Calculated properties

VCaGe₃(101̄0) surface (space group P6₃/mmc), d_slab = 21.3 Å / HSE06 hybrid DFT / density of states within about 0.2 eV of the Fermi level: 0.245 states/eV per atom
Hf2S3Se (space group Pm), sheet, 1 layer / rVV10 / electron affinity: 5.2 eV
AuNbSe₂(112̄0) surface (space group P6₃/mmc), d_slab = 8.5 Å / r2SCAN meta-GGA / work function: 4.5 eV
ZnKP, (112̄0)-cut slab, roughly 8 Å in thickness, outermost K sites occupied by Cs / HSE06 hybrid DFT / ionization energy: 3.4 eV
NbTa₃C₂N₂(112̄0) surface (space group P6̄m2), d_slab = 4.5 Å / r²SCAN+SOC (remark: doubtful: it includes the strain energy of another functional's geometry) / surface energy: 3.0 J/m2
CrB-type titanium monoboride(100) surface, d_slab = 4.9 Å / r2SCAN meta-GGA / calculated band gap: 0.0 eV; vs experiment: bulk TiB (Pnma): band gap 0 eV (a metal, no gap)
FeSi2 (space group Cmce), Ta substituting for Fe (site 2 of 2), 1 in 16 / MS-PBEl / net spin moment of the cell: 0.999 μB / largest spin moment on one atom: 0.409 μB
Pd₂Co₇Fe₃ (space group Pmmm) / DFT (PBEsol) / density of states within about 0.4 eV of the Fermi level: 0.969 states/eV per atom / spin polarisation near the Fermi level: -51.61 % / largest spin moment on one atom: 2.736 μB